adsorbed CHOH on Ru(0001) bearing 1.3 preadsorbed 2,4-dimethylpentadienyl (dmpd) groups per nm², 1.59 nm² cell, dmpd: 2,4-dimethylpentadienyl | RPBE//rev-vdW-DF2 (remark: the same calculation in rev-vdW-DF2 missed its lab check on clean surfaces; an adsorbed state may be short-lived; the clean surface's cell may differ in width) | change in adsorption energy from the clean surface (positive if weaker): 0.22 eV
N2H4 adsorbed on the Rh(111) surface with 1.3 preadsorbed Cp ligands per nm², simulation cell of 1.57 nm² in the surface plane | optB88-vdW//rev-vdW-DF2 (remark: the same calculation in rev-vdW-DF2 missed its lab check on clean surfaces; the clean surface's cell may differ in width) | change in adsorption energy from the clean surface (positive if weaker): 0.26 eV
MoOF4 adsorbed on Mo(110) precovered with 14.3 Zn per nm², 1.12 nm² cell | RPBE//rev-vdW-DF2 (remark: the same calculation in rev-vdW-DF2 missed its lab check on clean surfaces; it may split as it lands; it binds differently on the clean surface) | change in adsorption energy from the clean surface (positive if weaker): 1.71 eV
Al(CH3CH(CH2)CH3)3 adsorbed on Al-terminated RuAl(100) precovered with 13.6 O per nm², simulation cell of 1.61 nm² in the surface plane | rev-vdW-DF2 (remark: this method missed its lab check on clean surfaces; the surface itself rearranges; the layer rearranges into a lower form than its reference; an adsorbed state may be short-lived; the search may have missed a lower arrangement of the layer; may include a further rebuilding of the surface; the clean surface was searched harder than the layer; it binds differently on the clean surface) | change in adsorption energy from the clean surface (positive if weaker): 0.13 eV
Co(CO)2 adsorbed on Al/Co-terminated CoAl(110) precovered with 13.2 Al per nm², 0.91 nm² cell | RPBE//rev-vdW-DF2 (remark: the same calculation in rev-vdW-DF2 missed its lab check on clean surfaces; a ligand is bound by another atom than usual) | change in adsorption energy from the clean surface (positive if weaker): -0.76 eV
OH adsorbed on an Ir(111) slab already carrying 2.5 Me-amd per nm², 1.61 nm² cell, Me-amd: N,N'-dimethylacetamidinate | optB88-vdW//rev-vdW-DF2 (remark: the same calculation in rev-vdW-DF2 missed its lab check on clean surfaces; the clean surface's cell may differ in width) | change in adsorption energy from the clean surface (positive if weaker): -0.08 eV
Ti(N(CH3)2)2Cl2 adsorbed on Al-terminated γ-TiAl(110) precovered with 5.8 C2H5 per nm², simulation cell of 1.37 nm² in the surface plane | r²SCAN+rVV10//rev-vdW-DF2 (remark: the same calculation in rev-vdW-DF2 missed its lab check on clean surfaces; the surface itself rearranges; may include a further rebuilding of the surface; the slab's lower magnetic state isn't used; it binds differently on the clean surface) | change in adsorption energy from the clean surface (positive if weaker): 1.91 eV
SiH3 adsorbed on the Co/Si-terminated (100) surface of CoSi at an acetylacetonate precoverage of 2.6 nm⁻², 1.56 nm² cell, acac: acetylacetonate | rev-vdW-DF2 (remark: this method missed its lab check on clean surfaces; the clean surface's cell may differ in width) | change in adsorption energy from the clean surface (positive if weaker): 0.86 eV
SiHI2 adsorbed on the CH3O-precovered Si-terminated NbSi2(10-12) surface (7.8 CH3O/nm²), simulation cell of 1.53 nm² in the surface plane | rev-vdW-DF2 (remark: this method missed its lab check on clean surfaces; the surface itself rearranges; includes a transfer of charge that depends on the cell, and is probably overstated; an adsorbed state may be short-lived; it binds differently on the clean surface) | change in adsorption energy from the clean surface (positive if weaker): 1.47 eV
Ni(CH2CHCH2)2 adsorbed on the N(CH3)2-precovered (2.6 nm⁻²), Ni/Si-terminated NiSi(111) surface, simulation cell of 1.16 nm² in the surface plane | optB88-vdW//rev-vdW-DF2 (remark: the same calculation in rev-vdW-DF2 missed its lab check on clean surfaces; the layer rearranges into a higher form than its reference, and a lower one may exist; it binds differently on the clean surface) | change in adsorption energy from the clean surface (positive if weaker): 1.57 eV
Al(C2H5)3 on Al/Ni-terminated NiAl(110) + 1.2 iPr-amd/nm² precoverage, 1.64 nm² cell, iPr-amd: N,N'-diisopropylacetamidinate | optB88-vdW//rev-vdW-DF2 (remark: the same calculation in rev-vdW-DF2 missed its lab check on clean surfaces; the layer rearranges into a higher form than its reference, and a lower one may exist; the clean surface's cell may differ in width) | change in adsorption energy from the clean surface (positive if weaker): 0.40 eV
MoF5 adsorbed on H-precovered (14.8 nm⁻²) Si-terminated Mo3Si(110), simulation cell of 1.35 nm² in the surface plane | rev-vdW-DF2 (remark: this method missed its lab check on clean surfaces; the layer rearranges into a higher form than its reference, and a lower one may exist; it may split as it lands; an adsorbed state may be short-lived) | change in adsorption energy from the clean surface (positive if weaker): 0.25 eV
Al(C2H5)3 adsorbed on the Cp-precovered, Al/Sc-terminated Al3Sc(111) surface (2.5 Cp/nm²), simulation cell of 2.03 nm² in the surface plane | r²SCAN+rVV10//rev-vdW-DF2 (remark: the same calculation in rev-vdW-DF2 missed its lab check on clean surfaces; the surface itself rearranges; the clean surface's cell may differ in width) | change in adsorption energy from the clean surface (positive if weaker): 0.35 eV
SiH2Cl2 adsorbed on Si-terminated CoSi2(111) precovered with 5.4 Co per nm², 1.12 nm² cell | optB88-vdW//rev-vdW-DF2 (remark: the same calculation in rev-vdW-DF2 missed its lab check on clean surfaces; an adsorbed state may be short-lived; it may split as it lands; it binds differently on the clean surface) | change in adsorption energy from the clean surface (positive if weaker): -1.83 eV
Ta(CH3)3Cl2 adsorbed on the CH3-precovered Si-terminated TaSi2(10-12) surface (6.5 CH3/nm²), simulation cell of 1.53 nm² in the surface plane | r²SCAN+rVV10//rev-vdW-DF2 (remark: the same calculation in rev-vdW-DF2 missed its lab check on clean surfaces; the surface itself rearranges; it binds differently on the clean surface) | change in adsorption energy from the clean surface (positive if weaker): 0.68 eV
WCl6 on the Si-terminated tetragonal WSi2(112) surface at an initial H coverage of 7.2 atoms/nm², simulation cell of 1.24 nm² in the surface plane | rev-vdW-DF2 (remark: this method missed its lab check on clean surfaces; the layer rearranges into a higher form than its reference, and a lower one may exist; a ligand has nearly left the adsorbed molecule; an adsorbed state may be short-lived) | change in adsorption energy from the clean surface (positive if weaker): 0.35 eV
atomic H adsorbed on Al-terminated θ-CuAl2(001) precovered with 16.4 H per nm², simulation cell of 1.83 nm² in the surface plane | RPBE//rev-vdW-DF2 (remark: the same calculation in rev-vdW-DF2 missed its lab check on clean surfaces; the surface itself rearranges; may include a further rebuilding of the surface; the clean surface's cell may differ in width) | change in adsorption energy from the clean surface (positive if weaker): 0.11 eV
TiCl4 adsorbed on the N(CH3)2-precovered, Si-terminated C54-TiSi2(111) surface (3.7 N(CH3)2/nm²), simulation cell of 1.36 nm² in the surface plane | RPBE//rev-vdW-DF2 (remark: the same calculation in rev-vdW-DF2 missed its lab check on clean surfaces; it binds differently on the clean surface) | change in adsorption energy from the clean surface (positive if weaker): -0.72 eV
Mo(CO)6 adsorbed on Si-terminated tetragonal MoSi2(112) precovered with 4.8 CH3 per nm², simulation cell of 1.65 nm² in the surface plane | r²SCAN+rVV10//rev-vdW-DF2 (remark: the same calculation in rev-vdW-DF2 missed its lab check on clean surfaces; an adsorbed state may be short-lived; it binds differently on the clean surface) | change in adsorption energy from the clean surface (positive if weaker): 0.23 eV